At the r2SCAN+rVV10 level, Cl4 O3 U2 (C2/m, #12) shows a ΔE_f of -2.75 eV/atom.
According to r2SCAN+rVV10, Ag1 In3 Sb2 Te2 (Cm, #8) has a ΔE_f of -0.23 eV/atom.
According to r2SCAN, Cs1 F7 Sb2 (Fmm2, #42) has a ΔE_f of -2.61 eV/atom.
According to r2SCAN+rVV10, Br2 Mo1 Nb1 S2 (Imm2, #44) has a ΔE_f of -1.08 eV/atom.
At the r2SCAN+rVV10 level, Br1 Cl4 Rb2 Sb1 (Cm, #8) shows a ΔE_f of -1.64 eV/atom.
At the r2SCAN+rVV10 level, F4 Li2 Mg1 (R-3m, #166) shows a ΔE_f of -3.33 eV/atom.
According to r2SCAN, BaAl2S4 (barium aluminum sulfide) (Cccm, #66) has a ΔE_f of -1.74 eV/atom.
According to PBE, Os1 Sb1 Se1 (P213, #198) has a ΔE_f of 0.09 eV/atom.
According to r2SCAN, Sb2S3 (diantimony trisulfide) (C2, #5) has a ΔE_f of -0.27 eV/atom. In experiments on Sb2S3 (stibnite, Pnma), the formation enthalpy is -151.4 kJ/mol (298.15 K).
According to PBE, BaMgTe2 (R-3m) has a ΔE_f of -1.25 eV/atom.
At the r2SCAN level, Ba7 F8 In2 Se6 (C2/m, #12) shows a ΔE_f of -2.99 eV/atom.
According to rev-vdW-DF2, SiHF3 (trifluorosilane) (R3m, #160) has a ΔE_f of -2.40 eV/atom.